Within HSE06, C$_{16}$H$_{16}$N$_{2}$O$_{5}$S (P2$_{1}$) is found to have a calculated direct band gap of 4.25 eV and a calculated SOC-corrected band gap of 3.95 eV.
Within HSE06, rhombohedral rubidium potassium gallium chloride (RbKGa2Cl8) (R-3) is found to have a calculated direct band gap of 6.15 eV and a calculated SOC-corrected band gap of 6.12 eV.
Within HSE06, Ba$_{2}$Cl$_{2}$FH (P4/nmm) is found to have a calculated direct band gap of 5.01 eV and a calculated SOC-corrected band gap of 4.86 eV.
Within HSE06, GaPt$_{2}$SbZr$_{2}$ (I-42d) is found to have a calculated direct band gap of 1.41 eV, a calculated SOC-corrected band gap of 1.28 eV and a calculated direct band gap with SOC of 1.28 eV.
Within HSE06, Cd$_{2}$HgTe$_{3}$ (Cmc2$_{1}$) is found to have a calculated direct band gap of 1.06 eV, a calculated SOC-corrected band gap of 0.76 eV and a calculated direct band gap with SOC of 0.76 eV.
Within HSE06, C$_{5}$H$_{4}$O$_{2}$N$_{4}$ (P-1) is found to have a calculated direct band gap of 4.20 eV and a calculated SOC-corrected band gap of 4.19 eV.
Within r2SCAN+rVV10, Br$_{6}$FrNb (C2/c) is found to have a calculated direct band gap of 1.82 eV, a calculated SOC-corrected band gap of 1.61 eV and a calculated direct band gap with SOC of 1.64 eV.
Li2Pt3S4 (P21/c) was studied in r2SCAN, where its calculated direct band gap equals 1.26 eV and its calculated SOC-corrected band gap equals 1.06 eV.
Within GW (G0W0@r2SCAN), inverse spinel magnesium indium oxide (Imma) is found to have a calculated direct band gap of 3.52 eV, a spectral weight of the quasiparticle peak at the VBM of 0.76, a Z(CBM) of 0.83, a calculated SOC-corrected band gap of 3.52 eV and a calculated direct band gap with SOC of 3.52 eV.
BSeF (Pm) was studied in HSE06, where its calculated direct band gap equals 4.43 eV and its calculated SOC-corrected band gap equals 4.36 eV.
Within HSE06, BiS$_{8}$Ti$_{4}$ (F-43m) is found to have a calculated direct band gap of 0.95 eV.
Within HSE06, Br$_{4}$Cl$_{3}$Ta$_{3}$Te (P3m1) is found to have a calculated direct band gap of 1.55 eV, a calculated SOC-corrected band gap of 1.55 eV and a calculated direct band gap with SOC of 1.55 eV.